First-principles data

compound  space group  case  method  remark  surface energy [J m⁻²]
Sc2TiSiO7  Cm, monoclinic  (0 1 0) slab, d_slab = 8.7 Å  PW91  doubtful: it includes the strain energy of another functional's geometry  1.27
CoNiGeSi  P2_1, monoclinic  (1 0 0) slab, d_slab = 4.5 Å  MACE-MPA-0 (machine-learned potential)  -  1.03
PtPd2Ni3Si3  Amm2, orthorhombic  (0 1 0) slab, d_slab = 21.3 Å  PET-OMAD-S (machine-learned potential)  -  1.95
CrB-type VB  -  (0 0 1) slab, d_slab = 7.4 Å  DFT (LDA)  doubtful: it includes the strain energy of another functional's geometry  4.41
RuIr  P-6m2, hexagonal  (11-20) slab, d_slab = 9.5 Å  PET-MAD-S 1.6 (machine-learned potential)  -  3.36
Al6P4SbAs  Cm, monoclinic  (0 1 0) slab, d_slab = 11.9 Å  DFT-PBEsol  -  0.97
ordered GaAs0.75Sb0.25  Cm, monoclinic  (0 1 0) slab, d_slab = 10.2 Å  DFT-PBEsol  -  0.53
TaMoCN  P3m1, trigonal  (11-20) slab, d_slab = 4.4 Å  SevenNet-l3i5 (machine-learned potential)  -  1.98
Ag2Ni3Sn2  Cm  (010) surface, 10.0 Å film  DFT (LDA)  doubtful: it includes the strain energy of another functional's geometry  1.35
ordered YSc0.5Al0.5N2  R3m, rhombohedral  (11-20) slab, d_slab = 8.1 Å  PET-OMAD-S (machine-learned potential)  -  2.14
trirutile-type MgTa2O6  -  (0 0 1) slab, d_slab = 4.6 Å  DFT-PBE  doubtful: it includes the strain energy of another functional's geometry  2.49
rocksalt ScN  -  (0 0 1) slab, d_slab = 15.8 Å  PET-OMat-S (machine-learned potential)  -  1.16
LiBiSeTe  Pmn21  (100) surface, 4.5 Å film  DFT (LDA)  doubtful: it includes the strain energy of another functional's geometry  0.26
Pt2InAs  Pmn2_1, orthorhombic  (1 0 0) slab, d_slab = 7.4 Å  DFT-PBE  doubtful: it includes the strain energy of another functional's geometry  0.99
RhSi  P21/c  (010) surface, 9.2 Å film  SCAN  doubtful: it includes the strain energy of another functional's geometry  1.90
WCu  P4/mmm  (110) surface, 14.9 Å film  PW91  doubtful: it includes the strain energy of another functional's geometry  2.45
Pt2Ni3  C2/m, monoclinic  (0 0 1) slab, d_slab = 4.1 Å  DFT-PBEsol  -  2.51
NbW2MoSi8  Cmmm, orthorhombic  (0 1 0) slab, d_slab = 4.0 Å  DFT-PBE  doubtful: it includes the strain energy of another functional's geometry  2.30
InGaNAs  P3m1, trigonal  (11-20) slab, d_slab = 7.6 Å  PBE+D3(BJ)  doubtful: it includes the strain energy of another functional's geometry  0.69
Te5Se  P2  (100) surface, 11.6 Å film  PBEsol+D3(BJ)  doubtful: it includes the strain energy of another functional's geometry  0.91
LiZrTa  P63/mmc  (10-10) surface, 12.4 Å film  PET-OMat-S (machine-learned potential)  -  1.39
Ti2AuCu  P4mm  (110) surface, 6.8 Å film  DFT-PBEsol  -  1.90
NiAl2  Immm  (001) surface, 12.0 Å film  DFT-PBE  -  1.56
In2PSb  P3m1  (11-20) surface, 4.4 Å film  PET-OMat-S+D3(BJ) (machine-learned potential)  -  0.48
GaAl3N3P  P3m1  (11-20) surface, 5.0 Å film  revPBE  doubtful: it includes the strain energy of another functional's geometry  1.11
CsKO  F-43m  (110) surface, 11.7 Å film  MACE-MPA-0 (machine-learned potential)  -  0.12
V2Al5  P4/mbm, tetragonal  (1 0 0) slab, d_slab = 9.0 Å  revPBE  doubtful: it includes the strain energy of another functional's geometry  1.90
Pb2PF  R-3m, rhombohedral  (11-20) slab, d_slab = 4.2 Å  DFT (LDA)  doubtful: it includes the strain energy of another functional's geometry  0.44
FeCoNi  Imm2  (100) surface, 3.7 Å film  RPBE  doubtful: it includes the strain energy of another functional's geometry  2.36
HgS  P6_3mc, hexagonal  (10-10) slab, d_slab = 11.0 Å  DFT-PBE  -  0.18
Ti2N  R-3m  (11-20) surface, 7.5 Å film  DFT-PBE  doubtful: it includes the strain energy of another functional's geometry  2.69
ordered Sc0.25Al0.75N  P3m1, trigonal  (11-20) slab, d_slab = 6.4 Å  DFT (r2SCAN)  -  1.89